Simulation summary

At the r2SCAN+rVV10 level, the band of the O-H stretch of weakly hydrogen-bonded OH bonded to Si (the higher in wavenumber of 2 such; 3 modes per cell) at the reacting site before the step O-H* + HfCl4 → O-HfCl3* + HCl on SiO2(101) (α-cristobalite, 4.9 single silanols/nm²) (1.6 nm² supercell) (remark: such values missed their lab check in r2SCAN+rVV10; rough for a hydrogen-bonded group) shows an anharmonic wavenumber (Morse estimate) of 3582 cm-1.